Computed values

1. Co3Fe (space group Pm-3m): r²SCAN near-Fermi-level density of states (DOS, window half-width ≈ 0.2 eV) 0.586 states/eV per atom, ⟨v_F⟩ 4.739 10⁵ m/s, spin polarization around the Fermi energy -57.88 %, largest atomic spin magnetic moment 2.870 μB
2. Al4NiRhIr2 (space group P4mm), +2.25% biaxial strain in the (001) plane: GGA-PBEsol near-Fermi-level density of states (DOS, window half-width ≈ 0.2 eV) 0.331 states/eV per atom
3. Nb4CN3 (space group Cmmm): r²SCAN near-Fermi-level density of states (DOS, window half-width ≈ 0.2 eV) 0.372 states/eV per atom
4. Ca2Y2CAs2 (space group P-6m2), +1.5% shear strain between [0001] and [1-100]: GGA-PBEsol (remark: doubtful) near-Fermi-level density of states (DOS, window half-width ≈ 0.2 eV) 0.109 states/eV per atom